DFT results

Formula; System; Theory; Remark; Result
interstitial C at the Σ5 (310)[001] symmetric tilt grain boundary in bcc Mo; one C atom per 0.31 nm² of boundary, pulled along its normal at 0 K with the lateral lattice held, 52-site bicrystal 5.2 Å across at its narrowest with boundaries 13 Å apart, strain counted from the clean bicrystal's length, tension positive; DFT-PBEsol; -; "normal stress at 0% strain -3.6 GPa; normal stress at 3% strain 9.3 GPa; normal stress at 6% strain 19.7 GPa; normal stress at 9% strain 27.5 GPa; normal stress at 12% strain 33.0 GPa; normal stress at 12.75% strain 34.0 GPa"
Si substituting for Cu at the Σ5 (210)[001] symmetric tilt grain boundary in fcc Cu; one Si atom per 0.14 nm² of boundary, pulled along its normal at 0 K with the lateral lattice held, 30-site bicrystal 3.6 Å across at its narrowest with boundaries 12 Å apart, strain counted from the clean bicrystal's length, tension positive; RPBE; a rearranged structure's, as it has already given way in part; "normal stress at 9% strain 11.1 GPa; normal stress at 12% strain 12.8 GPa; normal stress at 13.5% strain 13.4 GPa; normal stress at 14.25% strain 13.6 GPa; normal stress at 18% strain 10.0 GPa"
Cd substituting for Al at the Σ9 (221)[1-10] symmetric tilt grain boundary in fcc Al; 0.48 nm² of GB area per Cd atom, stretched perpendicular to the GB plane at 0 K, in-plane lattice parameters fixed, bicrystal of 80 sites, 5.6 Å minimum width, GBs 14 Å apart, strain measured from the undoped bicrystal length, tension taken as positive; DFT-r2SCAN; not fully relaxed; normal stress at 21% strain 6.1 GPa
ideal, defect-free CsCl-type NiAl lattice; tension normal to (112) at 0 K, lateral lattice fixed, no shear, smallest cell so no slip is possible, tensile stress positive; DFT-PBEsol; -; "normal stress at 0% strain 0.1 GPa; normal stress at 3% strain 8.5 GPa; normal stress at 6% strain 14.8 GPa; normal stress at 9% strain 19.4 GPa; normal stress at 12% strain 22.7 GPa; normal stress at 15% strain 25.1 GPa"